Crystal, Space group, Case, Theory, Remark, Result
V3PtSi4, Pm, -, DFT (r2SCAN), -, calculated electronic band gap 0.00 eV
rhombohedral Sn2PbSi, R3m, -, MACE-MPA-0 (machine-learned potential), -, Voigt–Reuss–Hill shear modulus 11.23 GPa; Young's modulus (Voigt–Reuss–Hill average) 30.74 GPa; second-order elastic constant C11 57.82 GPa; second-order elastic constant C12 31.90 GPa; second-order elastic constant C13 27.65 GPa; second-order elastic constant C33 61.65 GPa
Ag6ZnMg, P4/mmm, -, DFT-PBE, -, mean atomic volume 17.5 Å^3/atom
tetragonal copper(II) oxide, P4_2/mmc, biaxially strained by -0.75% in the (001) plane, DFT (r2SCAN), -, electronic density of states near the Fermi level (within about 0.2 eV) 0.557 states/eV per atom; mean carrier speed at the Fermi energy 2.939 10⁵ m/s
monoclinic HfNb2MoN4, Cm, +1.5% strain applied along the [001] axis, LAK, -, calculated electronic band gap 0.00 eV
cubic YCd3, Fm-3m, pressurized to 1 GPa, optB88-vdW, without LO-TO splitting, maximum zone-center phonon frequency (no LO-TO splitting) 151 1/cm
trigonal ordered Cd0.375Hg0.625S, P3m1, -, Stillinger-Weber (force field), -, Voigt–Reuss–Hill shear modulus 29.94 GPa; Young's modulus (Voigt–Reuss–Hill average) 77.97 GPa; second-order elastic constant C11 107.9 GPa; second-order elastic constant C12 46.13 GPa; second-order elastic constant C13 42.39 GPa; second-order elastic constant C33 113.4 GPa
monoclinic YLuSi2O7, C2, +0.75% strain applied along the [010] axis, DFT-PBE, -, E_strained − E_unstrained 0.262 meV per atom; uniaxial tensile stress (negative in compression) 0.858 GPa
Sc2BGe2, I4/mmm, -, SevenNet-0 (machine-learned potential), doubtful: it relaxed to a cell whose proportions differ from the given one's by over 8%, Voigt–Reuss–Hill shear modulus 10.30 GPa; Young's modulus (Voigt–Reuss–Hill average) 29.36 GPa; second-order elastic constant C11 79.73 GPa; second-order elastic constant C12 77.34 GPa; second-order elastic constant C13 37.92 GPa; second-order elastic constant C33 119.3 GPa
Hf2Ta5C7, I4/mmm, +2% uniaxial strain along [110], DFT-PBE, -, electronic density of states near the Fermi level (within about 0.4 eV) 0.294 states/eV per atom; E_strained − E_unstrained 8.341 meV per atom; uniaxial tensile stress (negative in compression) 11.21 GPa
rhombohedral ZrVC2, R-3m, -, PET-OMAD-S (machine-learned potential), without LO-TO splitting, maximum zone-center phonon frequency (no LO-TO splitting) 698 1/cm
alpha-stannous oxide, -, -, optB88-vdW, "doubtful: the pseudopotential, basis or grid may have caused an error; without LO-TO splitting", maximum zone-center phonon frequency (no LO-TO splitting) 545 1/cm
orthorhombic Ge2N2O, Cmc2_1, biaxially strained by +0.8% in the (001) plane, HSE06@PBE, -, calculated electronic band gap 4.21 eV
orthorhombic ZrPtSi2, Pmc2_1, -1% strain applied along the [010] axis, DFT-PBEsol, -, electronic density of states near the Fermi level (within about 0.2 eV) 0.503 states/eV per atom; E_strained − E_unstrained 1.048 meV per atom; uniaxial tensile stress (negative in compression) -1.966 GPa
rhombohedral ordered PbS0.5Se0.5, R-3m, "under uniaxial strain of +4.5% in the [0001] direction, other dimensions fixed", DFT-PBE, -, average nearest-neighbor distance 3.079 Å; minimum first-shell distance around Pb 3.059 Å; maximum first-shell bond length around lead 3.138 Å
RhNi2Cu, Cmmm, -, MACE-MPA-0 (machine-learned potential), -, mean atomic volume 12.2 Å^3/atom